First-principles data

At the PBE+D3(BJ) level, a Bi substitutional (Bi_Te) in trigonal Te (doped at 1 in 27, biaxially strained by +1% in the (0001) plane) shows a calculated energy separation between the highest filled and lowest empty states of 0.000 eV.
At the r2SCANh level, a Pb atom occupying an In lattice site (Pb_In) in zinc-blende InP (on 1 of 27 sublattice sites) shows a calculated energy separation between the highest filled and lowest empty states of 0.000 eV and a largest atomic spin magnetic moment of 0.101 μ_B.
According to HSE06@PBE, a Na atom occupying an Ag lattice site (Na_Ag) in AgAuF4 [I4/mcm] (on 1 of 4 sublattice sites) has a calculated energy separation between the highest filled and lowest empty states of 2.881 eV.
At the PBE+D3(BJ) level, a neutral Sn-on-Se antisite defect (Sn_Se) (site 5 of 6) in HfSnPtSe6 [P3m1] (supercell of 36 atoms) (remark: doubtful: the moment doesn't fit the electron count, so bands are partly filled on this k-mesh) shows a calculated energy separation between the highest filled and lowest empty states of 0.000 eV.
At the DFT (PBEsol) level, a neutral Ga vacancy (V_Ga) (next to 2 As and 2 P) in Ga3PAsSb [Imm2] (supercell of 30 atoms) shows a calculated energy separation between the highest filled and lowest empty states of 0.000 eV.
According to r2SCAN+rVV10, Sb substituting for Si (next to 4 Sn) in Si2SnGe [Pmm2] (1 in 12) has a calculated energy separation between the highest filled and lowest empty states of 0.000 eV.
At the DFT (PBE) level, a neutral Ga-on-P antisite defect (Ga_P) in CaGa2P2 [P63/mmc] (supercell of 30 atoms) shows a calculated energy separation between the highest filled and lowest empty states of 0.000 eV.
At the HSEsol level, Si substituting for Ga in InGaAlP3 [P3m1] (1 in 4) shows a calculated energy separation between the highest filled and lowest empty states of 0.000 eV.
At the AM05 level, SnGe7Si4 [P3m1] shows a calculated energy separation between the highest filled and lowest empty states of 0.000 eV.
According to DFT (PBEsol), full-Heusler TiFe2Sn has a calculated energy separation between the highest filled and lowest empty states of 0.000 eV.
According to PBE0@PBE, an Au atom occupying a Sn lattice site (Au_Sn) (3-fold site) in Sn2SiS4 [P21/c] (on 1 of 8 sublattice sites) has a calculated energy separation between the highest filled and lowest empty states of 1.373 eV, a net μ_spin per cell of 0.996 μ_B and a largest atomic spin magnetic moment of 0.255 μ_B.
According to DFT-LDA, the neutral Sn self-interstitial (Sn_i) in Si3Ge2Sn [P3m1] (biaxial ε∥ = +1%, (0001) plane in the ordered lattice's basis, cell size 24 atoms) has a calculated energy separation between the highest filled and lowest empty states of 0.000 eV.
According to DFT (PBE), a Cl atom occupying a S lattice site (Cl_S) (site 2 of 2) in alpha-NaS (16.7% Cl-doped) has a calculated energy separation between the highest filled and lowest empty states of 0.000 eV.
At the r2SCAN meta-GGA level, Ga3AlN2P2 [P3m1] shows a calculated energy separation between the highest filled and lowest empty states of 0.000 eV.
At the optB88-vdW level, SiSn [Pmma] shows a calculated energy separation between the highest filled and lowest empty states of 0.000 eV.
At the HSEsol level, Hf substituting for Mo in WMoSTe3 [P3m1] (1 in 4) shows a calculated energy separation between the highest filled and lowest empty states of 0.017 eV.